First-principles data

| crystal | symmetry | system | theory | remark | result |
|---|---|---|---|---|---|
| atomic F adsorbed on 4H-SiC(000-1), with one H on each top C atom | - | adsorbate loading of 1.02 per nm² | r2SCAN+rVV10 | a bond of the surface opens | shortest F-Si bond length between adsorbate and surface 1.64 angstrom |
| gas-phase dissociative ionization e⁻ + MoCpMe → MoMe + Cp⁺ + 2 e⁻ | - | - | r2SCAN-D4//ωB97X-D3(BJ) | not checked against measurements | 0 K thermochemical threshold energy 11.17 eV |
| Si2N2O | Cmc21 | C on N's site next to C on N's site, charge +1, spin 1/2, about C1 symmetry, nucleus: Si with 1 O at 1.62 Å, 2 N at 1.71 to 1.72 Å and 1 C at 1.83 Å, 1.83 Å from the atom with the most spin | r2SCAN on HSE06 geometries | this charge is never the stable one; the isotropic part lacks core polarization | ²⁹Si Fermi contact term 26.6 MHz; ²⁹Si anisotropic hyperfine parameter b (with A∥ = a + 2b) -1.03 MHz |
| reaction Ti(N(CH3)2)2Cl2* → Ti(CH3NCH2)(N(CH3)2)Cl2* + H* on Si-terminated C54-TiSi2(111) | - | - | harmonic transition-state theory on RPBE//rev-vdW-DF2 | the barrier may be too low, as DFT didn't follow the whole path | log10 of the reverse rate coefficient in s⁻¹ per surface site at 300 °C, for unit coverages of the reacting species 9.5; log10 of the reactive sticking probability at 300 °C -21.1 |